Relaxed structures from a DFT study of interstitial H at the Al core of the 90° Shockley partial in AlAs (F-43m)

They can include metastable forms and reference structures, such as a clean host or a free molecule. Learned potentials proposed many of the starting structures, and made any amorphous part.

The defect in the dipole's cell (Al288As288H, charge +1), relaxed in r2SCAN:
577
Lattice="19.6482 -19.728 0.0167 22.0094 19.728 -0.0284 0 0 16.0645" pbc="T T T"
Al 22.727 -16.023 0.012
As 15.679 -13.556 0.01
Al 18.007 -12.733 0.01
As 10.99 -10.264 0.022
As 17.979 -10.269 0.007
Al 20.303 -9.452 0.005
As 20.344 -6.988 0.004
As 27.229 -7.003 0.001
Al 22.664 -6.162 0.001
Al 29.538 -6.22 0.022
Al 8.608 -6.132 0.016
As 29.605 -3.751 0.017
As 8.511 -3.674 0.017
As 22.799 -3.697 -0.002
Al 3.808 -2.865 0.01
Al 18.225 -2.874 -0.002
Al 1.093 0.417 0.014
Al 7.897 0.401 0.036
As 35.472 2.833 0.009
As 21.204 2.877 -0.007
Al 23.534 3.717 -0.008
Al 37.798 3.71 -0.015
Al 16.711 3.765 -0.003
As 30.654 6.12 0.039
As 16.755 6.201 0.004
As 23.639 6.174 -0.001
Al 19.057 7.003 -0.001
Al 25.969 6.991 0.005
Al 32.991 6.975 0.004
As 12.154 9.419 -0.011
As 19.067 9.453 0.005
As 26.001 9.454 0.001
Al 14.457 10.214 0.027
Al 21.368 10.283 -0.004
Al 28.328 10.279 0.012
As 21.322 12.742 -0.008
As 28.297 12.745 -0.005
Al 16.719 13.48 -0.003
Al 23.629 13.567 -0.012
As 23.508 16.026 -0.024
Al 18.881 16.828 -0.023
As 3.432 -0.418 0.073
Al 30.639 3.638 0.1
As 14.429 12.66 0.073
Al 31.921 -3.022 0.23
Al 14.321 0.66 0.16
H 12.743 0.47 0.629
As 32.476 -0.613 0.743
Al 11.328 0.615 1.552
As 34.778 -0.619 1.75
As 12.255 -3.582 1.863
As 28.856 -0.475 1.942
Al 24.384 0.43 1.933
As 10.965 2.986 1.925
As 16.974 -16.843 2.012
Al 19.288 -16.014 2.017
As 19.172 -13.557 2.015
As 26.061 -13.525 1.991
Al 14.479 -12.76 2.02
Al 21.484 -12.737 2.014
As 14.477 -10.277 2.014
As 21.452 -10.277 2.01
As 28.336 -10.277 1.996
Al 16.815 -9.45 2.017
Al 30.651 -9.527 2.009
Al 9.829 -9.402 2.035
Al 23.758 -9.45 2.01
As 30.643 -7.093 2.015
As 16.86 -6.979 2.02
As 23.791 -6.992 2.008
As 9.839 -6.908 2.023
Al 19.199 -6.164 2.013
Al 26.1 -6.186 2.006
Al 12.191 -6.074 1.954
As 5.026 -3.671 2.026
As 19.339 -3.699 2.017
As 26.2 -3.723 1.999
Al 35.149 -3.051 2.017
Al 21.68 -2.862 2.003
Al 28.506 -2.934 2.016
Al 14.699 -2.844 1.98
As 22.034 -0.411 1.986
Al 17.572 0.413 2.036
Al 39.316 0.433 1.969
As 4.222 2.87 2
As 17.775 2.872 2.008
As 24.701 2.879 1.991
Al 34.199 3.589 2.02
Al 20.083 3.708 2.007
Al 27.067 3.685 2.002
Al 6.481 3.758 1.966
Al 13.254 3.803 2
As 34.15 6.086 2.003
As 13.293 6.231 2.003
As 20.182 6.165 2.008
As 27.144 6.153 2.009
Al 8.706 7.014 1.958
Al 15.607 6.987 2.015
Al 22.492 7.002 2.008
As 15.611 9.428 2.031
As 29.516 9.45 2.021
As 22.523 9.463 2.007
Al 17.908 10.251 2.015
Al 24.84 10.291 2.008
As 17.866 12.704 2.015
As 24.809 12.755 2
Al 20.155 13.546 2.001
Al 27.129 13.592 2.005
As 20.034 16.005 1.986
Al 22.321 16.849 1.983
As 21.984 19.303 1.985
Al 32.933 -6.312 2.123
Al 7.349 -2.795 2.058
As 15.278 -0.433 2.085
Al 4.631 0.424 2.059
Al 29.489 6.964 2.05
As 7.016 -0.345 2.184
As 31.767 2.784 2.154
As 32.891 -3.875 2.265
Al 31.084 0.414 2.478
As 11.814 -0.41 3.731
Al 11.184 -2.797 3.935
As 38.113 -0.425 3.918
Al 27.709 0.418 3.897
Al 35.736 0.418 3.886
As 20.439 -16.852 4.024
Al 22.739 -16.023 4.028
As 15.677 -13.564 4.022
As 22.627 -13.568 4.022
Al 18.005 -12.74 4.022
Al 24.924 -12.742 4.016
As 10.993 -10.273 4.035
As 17.981 -10.277 4.02
As 24.884 -10.292 4.016
Al 20.304 -9.457 4.018
Al 27.186 -9.496 4.009
Al 13.318 -9.403 4.015
As 27.186 -7.056 4.014
As 20.347 -6.995 4.016
As 13.339 -6.911 3.995
Al 29.501 -6.343 4.022
Al 22.663 -6.165 4.014
Al 15.7 -6.127 4.024
Al 8.681 -6.015 4.036
As 29.494 -3.922 4.007
As 36.282 -3.776 4.047
As 15.806 -3.655 4.033
As 22.793 -3.704 4.009
As 8.705 -3.495 4.04
Al 3.788 -2.873 4.026
Al 18.196 -2.859 4.022
Al 25.11 -2.879 4.004
As 3.437 -0.422 4.021
As 25.409 -0.423 3.975
Al 1.117 0.423 3.999
Al 20.932 0.423 4.023
As 28.218 2.841 4.032
As 14.338 2.878 3.982
As 21.217 2.876 4.011
As 35.452 2.86 4.008
As 7.558 3.013 4
Al 16.642 3.696 4.013
Al 23.546 3.713 4.002
Al 37.794 3.702 3.986
Al 9.848 3.801 3.982
As 9.854 6.238 3.962
As 16.726 6.15 4.021
As 23.653 6.176 4.01
Al 12.154 7.017 4.012
Al 19.031 6.975 4.016
Al 25.982 7.003 4.014
Al 32.993 6.963 4.019
As 19.055 9.43 4.018
As 12.15 9.451 4.016
As 26.024 9.475 4.012
Al 14.464 10.205 4.047
Al 21.357 10.27 4.015
Al 28.354 10.32 4.022
As 21.314 12.729 4.009
As 28.358 12.808 4.008
Al 16.721 13.495 4.032
Al 23.62 13.558 4.005
As 23.494 16.016 3.993
Al 18.878 16.849 3.985
As 18.587 -0.416 4.08
Al 14.106 0.422 4.053
As 30.65 6.112 4.082
As 14.447 12.64 4.09
Al 30.626 3.631 4.15
Al 31.704 -3.047 4.268
Al 8.031 0.615 4.281
As 31.192 -0.627 4.802
Al 10.349 0.611 5.409
As 28.881 -0.62 5.779
As 34.806 -0.482 5.926
Al 39.297 0.421 5.936
As 10.982 2.938 5.944
As 16.955 -16.852 6.024
Al 19.277 -16.025 6.031
As 19.164 -13.565 6.032
As 26.06 -13.525 6.038
Al 14.514 -12.721 6.031
Al 21.478 -12.745 6.031
As 21.444 -10.286 6.029
As 28.337 -10.276 6.018
As 14.493 -10.25 6.019
Al 23.75 -9.461 6.022
Al 30.647 -9.505 6.043
Al 9.83 -9.404 6.042
Al 16.828 -9.44 6.026
As 16.871 -6.976 6.019
As 23.776 -7.006 6.024
As 9.841 -6.91 6.039
Al 19.207 -6.164 6.023
Al 26.085 -6.216 6.024
Al 12.189 -6.067 6.023
As 26.161 -3.764 6.021
As 5.004 -3.702 6.024
As 19.346 -3.705 6.019
As 12.249 -3.574 6.027
Al 28.469 -3.041 6.004
Al 21.685 -2.866 6.019
Al 35.125 -2.947 6.037
Al 7.315 -2.811 6.035
As 22.046 -0.419 6.023
Al 24.364 0.441 6.001
As 4.212 2.875 6.026
As 17.755 2.864 6.021
As 24.686 2.889 6.018
Al 13.267 3.737 5.997
Al 20.071 3.697 6.016
Al 27.038 3.708 6.018
Al 6.482 3.756 6.036
As 13.292 6.183 6.003
As 20.177 6.157 6.022
As 27.136 6.17 6.028
As 34.197 6.164 6.026
Al 8.711 7.009 5.985
Al 15.597 6.973 6.032
Al 22.489 6.991 6.018
As 22.519 9.452 6.02
As 29.511 9.466 6.036
Al 17.91 10.237 6.028
Al 24.837 10.278 6.02
As 17.876 12.687 6.028
As 24.799 12.74 6.012
Al 20.158 13.552 6.015
Al 27.119 13.57 6.011
As 20.036 16.015 5.996
Al 22.324 16.857 5.999
As 22 19.315 5.975
As 30.641 -7.067 6.052
Al 32.942 -6.303 6.11
Al 14.665 -2.799 6.061
As 6.744 -0.411 6.109
Al 4.468 0.415 6.066
Al 17.388 0.419 6.072
Al 34.276 3.7 6.051
Al 29.477 6.987 6.065
As 15.61 9.418 6.052
As 32.909 -3.862 6.197
As 14.998 -0.35 6.184
As 31.945 2.835 6.173
Al 32.595 0.456 6.488
As 10.215 -0.407 7.693
Al 10.833 -2.788 7.94
As 25.568 -0.418 7.949
Al 27.949 0.422 7.913
Al 35.961 0.399 7.886
As 20.43 -16.854 8.041
Al 22.728 -16.023 8.046
As 15.679 -13.555 8.042
As 22.63 -13.562 8.04
Al 18.007 -12.733 8.042
Al 24.919 -12.702 8.033
As 17.979 -10.269 8.038
As 24.897 -10.252 8.032
Al 20.303 -9.452 8.037
Al 27.207 -9.457 8.026
Al 13.325 -9.427 8.032
As 13.368 -6.951 8.01
As 20.344 -6.988 8.036
As 27.23 -7.003 8.034
Al 22.663 -6.162 8.033
Al 15.719 -6.15 8.03
As 29.606 -3.751 8.05
As 36.276 -3.799 8.024
As 15.855 -3.691 8.024
As 22.798 -3.698 8.029
Al 3.81 -2.864 8.043
Al 18.217 -2.871 8.03
Al 25.121 -2.865 8.022
As 18.592 -0.429 8.02
As 38.262 -0.435 7.975
Al 1.096 0.417 8.047
Al 20.911 0.425 8.01
As 35.473 2.833 8.042
As 7.625 2.877 8.013
As 21.205 2.876 8.026
As 28.248 2.862 8.004
As 14.412 3.012 8.018
Al 23.534 3.717 8.024
Al 37.798 3.711 8.018
Al 9.877 3.769 7.958
Al 16.695 3.76 8.03
As 9.853 6.21 7.984
As 16.759 6.199 8.038
As 23.64 6.174 8.031
Al 12.158 6.985 8.012
Al 19.056 7.004 8.032
Al 25.969 6.991 8.037
Al 32.991 6.976 8.036
As 12.155 9.422 8.021
As 19.069 9.454 8.038
As 26.001 9.454 8.033
Al 21.369 10.284 8.029
Al 28.328 10.281 8.045
As 21.323 12.743 8.024
As 28.299 12.746 8.027
Al 16.719 13.481 8.029
Al 23.63 13.568 8.021
As 23.509 16.027 8.008
Al 18.882 16.828 8.009
As 10.99 -10.263 8.055
Al 29.539 -6.219 8.054
Al 8.609 -6.127 8.05
As 8.516 -3.67 8.052
As 3.434 -0.417 8.106
Al 7.922 0.404 8.078
Al 30.639 3.638 8.131
As 30.654 6.12 8.071
Al 14.457 10.216 8.06
As 14.429 12.661 8.106
Al 31.922 -3.021 8.262
Al 13.976 0.616 8.283
As 32.476 -0.612 8.776
Al 11.651 0.607 9.397
As 34.778 -0.618 9.782
As 12.26 -3.574 9.892
As 16.974 -16.842 10.045
Al 19.288 -16.014 10.05
As 19.172 -13.556 10.048
As 26.064 -13.527 10.024
Al 21.484 -12.736 10.046
As 14.476 -10.276 10.046
As 21.452 -10.277 10.043
As 28.336 -10.278 10.029
Al 30.651 -9.526 10.041
Al 16.814 -9.449 10.048
Al 23.758 -9.45 10.043
As 30.643 -7.093 10.047
As 16.859 -6.979 10.049
As 23.791 -6.992 10.04
Al 19.198 -6.164 10.044
Al 26.099 -6.186 10.038
Al 12.192 -6.061 9.986
As 19.338 -3.7 10.046
As 26.199 -3.723 10.031
Al 35.149 -3.051 10.049
Al 21.678 -2.861 10.033
Al 28.505 -2.934 10.048
Al 14.703 -2.82 10.013
As 28.855 -0.474 9.973
As 22.038 -0.411 10.011
Al 24.386 0.43 9.962
Al 39.316 0.433 10.001
As 4.223 2.869 10.032
As 10.97 2.932 9.955
As 17.778 2.87 10.036
As 24.702 2.88 10.023
Al 20.081 3.708 10.038
Al 27.067 3.685 10.034
Al 6.484 3.754 9.996
Al 13.234 3.8 9.996
As 34.15 6.086 10.035
As 13.298 6.232 10.036
As 20.184 6.165 10.04
As 27.145 6.154 10.041
Al 8.71 7.011 9.989
Al 15.607 6.989 10.044
Al 22.493 7.002 10.04
As 22.524 9.463 10.039
Al 17.909 10.253 10.046
Al 24.841 10.291 10.04
As 17.867 12.706 10.048
As 24.809 12.755 10.033
Al 20.156 13.547 10.034
Al 27.13 13.593 10.037
As 20.035 16.006 10.019
Al 22.322 16.849 10.015
As 21.985 19.304 10.018
Al 14.479 -12.759 10.052
Al 9.829 -9.398 10.067
As 9.842 -6.905 10.055
As 5.028 -3.67 10.059
Al 7.353 -2.794 10.092
As 15.285 -0.426 10.082
Al 4.638 0.424 10.09
Al 17.558 0.411 10.056
Al 34.198 3.59 10.052
Al 29.489 6.966 10.082
As 15.613 9.431 10.063
As 29.517 9.451 10.053
Al 32.933 -6.312 10.155
As 7.02 -0.345 10.217
As 31.767 2.785 10.187
As 32.891 -3.875 10.298
Al 31.083 0.414 10.51
As 11.796 -0.386 11.72
Al 27.708 0.418 11.929
Al 35.734 0.419 11.919
Al 24.925 -12.743 12.046
As 24.884 -10.292 12.048
Al 27.186 -9.496 12.04
Al 13.317 -9.401 12.047
As 27.185 -7.056 12.046
As 20.346 -6.995 12.048
As 13.338 -6.909 12.026
Al 22.662 -6.164 12.046
As 29.493 -3.922 12.039
As 22.792 -3.703 12.04
Al 25.109 -2.878 12.036
Al 11.197 -2.762 11.959
As 25.408 -0.422 12.007
As 38.11 -0.424 11.95
Al 1.118 0.423 12.031
Al 14.092 0.405 12.033
As 14.333 2.868 11.988
As 21.219 2.877 12.042
As 35.451 2.861 12.041
As 7.563 3.01 12.031
Al 16.634 3.692 12.031
Al 23.548 3.714 12.034
Al 37.793 3.703 12.018
Al 9.859 3.789 11.976
As 16.727 6.147 12.049
As 9.856 6.231 11.992
As 23.654 6.177 12.042
Al 12.153 7.016 12.035
Al 19.031 6.974 12.045
Al 25.983 7.005 12.046
As 19.055 9.429 12.049
As 12.149 9.451 12.049
As 26.025 9.476 12.044
Al 21.357 10.27 12.046
As 21.314 12.729 12.041
As 28.36 12.809 12.04
Al 23.62 13.558 12.037
As 23.494 16.016 12.025
Al 18.877 16.85 12.017
As 20.439 -16.852 12.056
Al 22.74 -16.024 12.059
As 15.677 -13.564 12.054
As 22.628 -13.568 12.054
Al 18.005 -12.739 12.054
As 10.993 -10.273 12.067
As 17.981 -10.277 12.051
Al 20.303 -9.457 12.05
Al 29.5 -6.343 12.055
Al 15.701 -6.13 12.055
Al 8.683 -6.01 12.066
As 36.281 -3.775 12.08
As 15.809 -3.662 12.059
As 8.714 -3.491 12.071
Al 3.788 -2.874 12.056
Al 18.196 -2.86 12.051
As 3.438 -0.422 12.051
As 18.61 -0.419 12.089
Al 20.947 0.423 12.051
As 28.218 2.842 12.064
As 30.65 6.113 12.114
Al 32.992 6.964 12.051
Al 14.464 10.206 12.078
Al 28.355 10.322 12.053
As 14.447 12.64 12.123
Al 16.72 13.496 12.064
Al 30.625 3.631 12.182
Al 31.703 -3.047 12.3
Al 8.036 0.611 12.309
As 31.191 -0.627 12.835
Al 10.363 0.617 13.415
As 28.879 -0.621 13.81
As 28.337 -10.277 14.05
As 19.348 -3.704 14.05
Al 28.468 -3.041 14.036
As 34.804 -0.482 13.959
Al 24.366 0.442 14.035
Al 39.296 0.421 13.968
As 10.977 2.943 13.968
As 17.754 2.869 14.046
Al 13.258 3.736 13.984
Al 20.075 3.699 14.045
As 13.292 6.182 14.031
Al 8.71 7.008 14.009
Al 22.49 6.992 14.049
As 24.798 12.739 14.044
Al 20.157 13.552 14.047
Al 27.118 13.568 14.042
As 20.034 16.015 14.028
Al 22.323 16.856 14.03
As 21.999 19.315 14.006
As 16.955 -16.852 14.056
Al 19.276 -16.025 14.062
As 19.164 -13.565 14.064
As 26.06 -13.525 14.07
Al 14.514 -12.721 14.063
Al 21.477 -12.745 14.063
As 21.443 -10.285 14.061
As 14.493 -10.25 14.051
Al 23.75 -9.46 14.053
Al 30.646 -9.506 14.075
Al 9.83 -9.404 14.074
Al 16.828 -9.441 14.058
As 30.641 -7.068 14.085
As 16.871 -6.978 14.051
As 23.775 -7.006 14.056
As 9.841 -6.91 14.07
Al 32.942 -6.303 14.142
Al 19.208 -6.164 14.056
Al 26.085 -6.216 14.056
Al 12.188 -6.066 14.054
As 26.16 -3.764 14.053
As 5.002 -3.704 14.056
As 12.246 -3.571 14.057
Al 21.687 -2.866 14.051
Al 35.123 -2.947 14.069
Al 7.314 -2.818 14.058
Al 14.669 -2.832 14.09
As 6.74 -0.418 14.132
As 15.059 -0.381 14.142
As 22.049 -0.418 14.058
Al 4.466 0.414 14.097
Al 17.444 0.42 14.077
As 4.212 2.874 14.058
As 24.686 2.89 14.051
Al 27.038 3.708 14.05
Al 34.275 3.7 14.083
Al 6.481 3.756 14.06
As 20.177 6.159 14.052
As 27.136 6.171 14.06
As 34.197 6.164 14.058
Al 15.597 6.973 14.056
Al 29.478 6.987 14.098
As 15.609 9.417 14.083
As 22.519 9.453 14.052
As 29.511 9.466 14.068
Al 17.909 10.237 14.058
Al 24.837 10.278 14.051
As 17.875 12.687 14.06
As 32.907 -3.862 14.229
As 31.944 2.836 14.206
Al 32.594 0.456 14.522
As 10.202 -0.411 15.732
Al 27.95 0.422 15.946
Al 35.96 0.399 15.919
As 13.368 -6.953 16.04
Al 10.83 -2.805 15.977
As 25.568 -0.418 15.984
As 38.261 -0.435 16.007
Al 20.917 0.425 16.046
As 7.619 2.876 16.045
As 28.248 2.862 16.037
As 14.398 3.054 16.044
Al 9.861 3.78 15.964
As 9.849 6.216 16.015
Al 12.157 6.982 16.038
As 20.429 -16.854 16.073
As 22.63 -13.562 16.072
Al 24.918 -12.701 16.063
As 24.896 -10.252 16.064
Al 27.206 -9.457 16.057
Al 13.326 -9.429 16.064
Al 15.721 -6.158 16.064
As 36.275 -3.8 16.056
As 15.861 -3.696 16.059
Al 25.122 -2.864 16.055
As 18.595 -0.429 16.058
